First-principles data

formula & case & functional & remark & harmonic wavenumber (intensity-weighted mean) [cm-1] \\
\hline
α-cristobalite SiO2(101) with 4.9 single silanols per nm² & band of the bend of CH bonded to two C and Ir (the highest in wavenumber of 5 such; 3 modes per cell) at the reacting site after the step O-H* + Ir(MeCp)(chd) → O-Ir(chd)* + MeCpH (chd = 1,3-cyclohexadiene), 1.6 nm² cell & PBEsol & such values missed their lab check in r2SCAN+rVV10; the product may have lower forms & 1076 \\